When a (010)-oriented surface of PtHfSi (Pnma) (t_film = 7.7 Å) is calculated with DFT-PBEsol, the surface formation energy is 2.54 J m-2.
When a (11-20)-oriented surface of AgCo (R-3m) (t_film = 8.0 Å) is calculated with DFT-PBEsol, the surface formation energy is 1.41 J m-2.